PBE0-D3(BJ)//ωB97X-D3(BJ) gives the gas-phase dissociative electron attachment e⁻ + Si(NEt2) → Si⁻ + NEt2 (remark: not checked against measurements) a thermodynamic threshold (T = 0 K) of 2.37 eV. r2SCAN meta-GGA gives Cu at an interstitial site (Cu<sub>i</sub>) in Nb (Im-3m) a Bader charge on Cu of -1.10 e, a Cu magnetic moment of 0.0 μ_B, a relaxation volume of 19.3 Å3 and a closest Cu-Nb contact of 2.27 angstrom. r2SCAN meta-GGA gives a Ga atom (neighbours O at 1.82, 1.88, 1.94, 2.00 and 2.01 Å; nearest metal Ga at 2.99 Å; 2.38 Å from the defect) at interstitial H (charge +1; as a hydroxyl; nearest metals Ga at 2.4 Å, Ga at 2.5 Å, In at 2.5 Å, In at 2.6 Å and Ga at 3.1 Å) in amorphous In-Ga oxide (In:Ga = 1:1) (remark: such values missed their lab check; a learned potential made the glass) a ⁷¹Ga quadrupolar coupling constant C_Q of -17.6 MHz and an EFG asymmetry parameter η of 0.48. r2SCAN-D4//PBE0-D3(BJ) gives the gas-phase reaction SiF2 → SiF + F a bond dissociation enthalpy (BDE) at 298 K of 633.5 kJ mol⁻¹. DD-PBE0 predicts that N on O's site in amorphous In-Zn oxide (In:Zn = 1:2) (at an O site originally bonded to Zn at 1.88 Å, Zn at 1.92 Å, Zn at 1.94 Å, Zn at 2.12 Å) (remark: a learned potential made the glass; not checked against measurements, and a related check on crystals missed; one site in one model) has a (1+/1-) thermodynamic transition level below the conduction band edge of 0.71 eV and a (1+/1-) thermodynamic transition level above the valence band edge of 1.96 eV. r2SCAN+rVV10 predicts that Co_5/ZrN(100) (clean surface) (lowest-energy isomer identified, without surface reaction) (remark: this method missed its lab check) has a −E<sub>form</sub> per atom of the adsorbed cluster, relative to isolated adatoms (positive = stable) of 0.84 eV, an energy required to detach a single atom from the cluster onto the bare surface as an isolated adatom of 1.57 eV, an average binding energy per atom of the supported cluster, free-atom reference (positive = bound) of 3.79 eV and an E_3 + E_2 − E<sub>N</sub> (adsorbed clusters, N the total number of atoms) of 1.98 eV. RPBE//rev-vdW-DF2 predicts that decomposition of adsorbed CH<sub>3</sub>N(C)CHCH<sub>2</sub>N(CH<sub>2</sub>)CH<sub>2</sub> to adsorbed CH<sub>3</sub>N(C)CHCH<sub>2</sub> and adsorbed CH<sub>2</sub>NCH<sub>2</sub> on Al/Co-terminated CoAl(110) has a forward activation barrier from the adsorbed reactant of 0.83 eV. HSE06 on r2SCAN+rVV10 geometries gives polar orthorhombic (Pca21) HfO2 with Al on 6.25% of the cation sites and compensating vacancies on 1.56% of the O sites ((001) film at +1% biaxial strain, one quasi-random Hf30Al2O63 cell) (remark: not checked against measurements) a calculated bandgap energy (counting any defect levels) of 5.34 eV. ωB97X-D3(BJ) gives gaseous SnH(NMe2)2⁻ (singlet, anion of: bis(dimethylamido)hydridotin) a distance between the central Sn atom and a coordinating H atom of 1.823 angstrom, a shortest central atom–ligand distance d(Sn–N) of 2.122 angstrom, a longest center-to-ligand Sn–N distance of 2.143 angstrom, a smallest angle subtended at tin by its hydrogen and nitrogen neighbours of 91 °, a largest H–Sn–N bond angle of 97 ° and a N–Sn–N angle of 91 °. r2SCAN meta-GGA predicts that an N vacancy near the interface of Si3N4 on the polar faces of GaN (3.4 Å into the amorphous Si3N4 from interface 1, the Ga face, (0001), of GaN against Si3N4, at a site bonded to 3 Si) (remark: one site in one model; shallow levels aren't counted) has a stable charge state at the VBM of GaN of 1 e and an equilibrium charge state with E<sub>F</sub> at the conduction band edge of GaN of 0.00 e. ωB97M-V/SMD//B3LYP-D4 with no outer waters gives TiO<sub>2</sub>Cl(OH)²⁻ (aq) (singlet, tetrahedral structure) a Ti IAO atomic charge of 1.21 e, a Cl ligand charge (IAO) of -0.63 e, a net charge of the coordinated OH group in the intrinsic atomic orbital basis of -0.56 e, a mean intrinsic atomic orbital (IAO) charge per oxo group of -1.01 e and a most positive H atomic charge (IAO) of 0.384 e. harmonic transition-state theory on r2SCAN+rVV10//rev-vdW-DF2 gives the surface reaction chain-C6(ads) → CCCCC(ads) + C(ads) on Ru(10-15) (chain-C6: a chain of bare carbon atoms) (remark: the same calculation in rev-vdW-DF2 missed its lab check on barriers) a log10(k<sub>f</sub>/s⁻¹) at 200 °C of 0.6, a log10(k<sub>f</sub>/s⁻¹) at 300 °C of 2.8, a log10(k<sub>f</sub>/s⁻¹) at 400 °C of 4.3 and a log₁₀(k_−1/s⁻¹), reverse step, per site with θ = 1 for each reacting adsorbate, T = 300 °C of 1.7.